We ran DFT-HSE06 on Na2LiBa4AgTe4F4 (P-4m2) and found that its calculated E_g (with SOC) is 2.04 eV.
When Ta₁₆Ca₇PoO₄₈ (Fmm2, #42) is calculated with r2SCANh, the calculated E_g (with SOC) is 1.89 eV, the mass per unit volume is 7.37 g/cc and the E_hull (compound itself excluded from the hull) is 98 meV atom⁻¹.
When Nb₃Y₂CeO₁₂ (C2/c, #15) is calculated with DFT-HSE06, the calculated E_g (with SOC) is 2.69 eV.
When GeSi₁₁C₁₂ (Pm, #6) is calculated with HSE06+D3, the calculated E_g (with SOC) is 3.07 eV and the E_hull (compound itself excluded from the hull) is 32 meV atom⁻¹.
When Mg₇Zn₈OsC₁₆O₄₈ (R-3, #148) is calculated with DFT-HSE06, the calculated E_g (with SOC) is 2.47 eV.
When Bi4AlGe4O14(AsO4) (P-1) is calculated with DFT-HSE06, the calculated E_g (with SOC) is 2.65 eV, the mass per unit volume is 5.88 g/cc and the E_hull (compound itself excluded from the hull) is 53 meV atom⁻¹.
When Sn₂₃Sr₇Sb₂O₃₂ (P1, #1) is calculated with DFT-HSE06, the calculated E_g (with SOC) is 1.20 eV, the mass per unit volume is 5.61 g/cc and the E_hull (compound itself excluded from the hull) is 120 meV atom⁻¹.
When YIn₅B₆O₁₈ (P-3, #147) is calculated with DFT-HSE06, the calculated E_g (with SOC) is 4.84 eV.
We ran DFT-HSE06 on Ta₇MnGd₈O₃₂ (C2, #5) and found that its calculated E_g (with SOC) is 2.17 eV.
We ran DFT-HSE06 on OsCa₁₈O₁₉ (R-3, #148) and found that its calculated E_g (with SOC) is 2.96 eV.
We ran r2SCANh on BiAl₇Ga₇As₁₃ (R3, #146) and found that its calculated E_g (with SOC) is 1.48 eV, its mass per unit volume is 4.75 g/cc and its E_hull (compound itself excluded from the hull) is 21 meV atom⁻¹.
When In₃Dy₄TlSe₈ (R-3m, #166) is calculated with DFT-HSE06 (remark: 4f levels left out), the calculated E_g (with SOC) is 1.18 eV.
When Zr₁₆PtPb₁₆O₄₇ (P1, #1) is calculated with DFT-HSE06, the calculated E_g (with SOC) is 2.63 eV, the mass per unit volume is 7.99 g/cc and the E_hull (compound itself excluded from the hull) is 94 meV atom⁻¹.
We ran DFT-HSE06 on Zr24Sn7RuO64 (Cm) and found that its calculated E_g (with SOC) is 3.43 eV.
We ran DFT-HSE06 on In₈SbP₇ (F-43m, #216) and found that its calculated E_g (with SOC) is 0.77 eV.
We ran HSE06+D3 on Sn₁₉In₂Sr₁₉O₄₀ (P1, #1) and found that its calculated E_g (with SOC) is 1.34 eV, its mass per unit volume is 5.26 g/cc and its E_hull (compound itself excluded from the hull) is 187 meV atom⁻¹.
We ran HSEsol on SnZn₁₅Cd₈Mg₈Te₃₂ (P-4, #81) and found that its calculated E_g (with SOC) is 1.19 eV, its mass per unit volume is 5.24 g/cc and its E_hull (compound itself excluded from the hull) is 32 meV atom⁻¹.
When Mg11Hg4GeTe16 (P1) is calculated with HSEsol, the calculated E_g (with SOC) is 1.52 eV, the mass per unit volume is 5.01 g/cc and the E_hull (compound itself excluded from the hull) is 43 meV atom⁻¹.
When Mg16Hf15TiN32 (P-4m2) is calculated with r2SCANh, the calculated E_g (with SOC) is 1.62 eV, the mass per unit volume is 8.38 g/cc and the E_hull (compound itself excluded from the hull) is 6 meV atom⁻¹.
We ran r2SCANh on SnCd₈Mg₇Si₁₆P₃₂ (P-4, #81) and found that its calculated E_g (with SOC) is 0.41 eV, its mass per unit volume is 3.23 g/cc and its E_hull (compound itself excluded from the hull) is 25 meV atom⁻¹.
When CdZn7P16 (Pc) is calculated with DFT-HSE06, the calculated E_g (with SOC) is 2.02 eV.
We ran DFT-HSE06 on HgZn15Ga2Al2S16Cl12 (P-4) and found that its calculated E_g (with SOC) is 2.85 eV.
We ran HSEsol on Mg₃Zn₅Mo₈O₃₃ (Pm, #6) and found that its calculated E_g (with SOC) is 4.66 eV, its mass per unit volume is 4.45 g/cc and its E_hull (compound itself excluded from the hull) is 42 meV atom⁻¹.
When Ag₄Hg₄V₃O₁₆P (C2, #5) is calculated with DFT-HSE06, the calculated E_g (with SOC) is 2.82 eV.
We ran r2SCANh on Ti₃ZrPb₄O₁₂ (I4mm, #107) and found that its calculated E_g (with SOC) is 3.16 eV, its mass per unit volume is 7.81 g/cc and its E_hull (compound itself excluded from the hull) is 19 meV atom⁻¹.
We ran HSEsol on SnHg₄Mg₁₁Te₁₆ (P-4m2, #115) and found that its calculated E_g (with SOC) is 0.48 eV, its mass per unit volume is 4.94 g/cc and its E_hull (compound itself excluded from the hull) is 43 meV atom⁻¹.
We ran r2SCANh on Ca11ZrC24 (C2/m) and found that its calculated E_g (with SOC) is 1.16 eV and its E_hull (compound itself excluded from the hull) is 124 meV atom⁻¹.
We ran DFT-HSE06 on Pt₇HgBa₁₆O₂₄ (Cmmm, #65) and found that its calculated E_g (with SOC) is 1.27 eV, its mass per unit volume is 8.10 g/cc and its E_hull (compound itself excluded from the hull) is 13 meV atom⁻¹.
We ran HSE06+D3 on As₁₅Te₂S₁₆Br₁₅ (P1, #1) and found that its calculated E_g (with SOC) is 1.87 eV, its mass per unit volume is 4.31 g/cc and its E_hull (compound itself excluded from the hull) is 15 meV atom⁻¹.
When Ca7Ag16PtTe16 (C2/m) is calculated with HSEsol, the calculated E_g (with SOC) is 0.73 eV, the mass per unit volume is 6.72 g/cc and the E_hull (compound itself excluded from the hull) is 49 meV atom⁻¹.
When Ba₂₄Sb₇HB₈O₂₄ (Cm, #8) is calculated with HSEsol, the calculated E_g (with SOC) is 0.84 eV, the mass per unit volume is 5.03 g/cc and the E_hull (compound itself excluded from the hull) is 18 meV atom⁻¹.
We ran DFT-HSE06 on Sc₃YRb₄S₈ (R-3m, #166) and found that its calculated E_g (with SOC) is 2.85 eV.